Compound & Space group & System & Theory & Remark & Result \\
\hline
Ni₂GeSi & No. 11 & - & DFT-PBE & - & density of states within about 0.4 eV of the Fermi energy 0.324 states/eV per atom \\
ZrPtS2Se2 & P3m1 & - & rev-vdW-DF2 & - & density of states within about 0.4 eV of the Fermi energy 0.141 states/eV per atom \\
(010) Te₂GeO₆ surface & No. 14 & 13.8 Å thick & DFT-PBEsol & - & conduction band minimum below the vacuum level 4.2 eV \\
InGa₂Al₃P₆ & No. 8 & - & PW91 & doubtful & electron effective mass m* 0.36 m_0 \\
LiAg₃O₂ & No. 72 & neutral Li on the Ag site (Li_Ag) (8-fold site), 24 atoms/cell & DFT-PBE & - & theoretical largest energy gap near the Fermi level 0.797 eV; theoretical gap between the highest occupied and lowest unoccupied levels 0.797 eV \\
(110) TiMoNi₄ surface & No. 12 & 10.1 Å thick & DFT-PBE & doubtful: it includes the strain energy of another functional's geometry & γ_surf 2.9 J/m² \\
(110) L21 NbFe₂Al surface & - & 6.3 Å thick & DFT-PBEsol & doubtful: it includes the strain energy of another functional's geometry & γ_surf 2.9 J/m² \\
InCo₃BiS₂ & No. 166 & Ge replacing Bi (Ge_Bi), site fraction 1/4 & DFT-PBEsol & - & unit-cell edge length a 5.271 Å; length of lattice vector c 13.29 Å; average of the 8 shortest interatomic distances from the doping site 2.611 Å; ΔV_atom/V_atom -2.408 % \\
CaN2 & I4/mmm & - & PBE+D4 & - & density of states within about 0.2 eV of the Fermi energy 0.438 states/eV per atom; Fermi-surface average of vF 5.540 10⁵ m/s \\
CaC2-type SrC₂ & - & Ba replacing Sr (Ba_Sr), site fraction 1/8 & r2SCAN+rVV10 & - & substitutional energy 0.4 eV \\
RuAl2 & Fddd & Re substituting for Ru, 1 in 8 & DFT-PBE & - & unit-cell edge length a 4.725 Å; unit-cell parameter b 8.068 Å; length of lattice vector c 8.892 Å; average of the 10 shortest interatomic distances from the doping site 2.662 Å; ΔV_atom/V_atom 0.570 % \\
VO₂(R) & - & Bi replacing vanadium (Bi_V), site fraction 1/8 & DFT-r2SCAN & doubtful: it includes the strain energy of another functional's geometry & substitutional energy 5.5 eV \\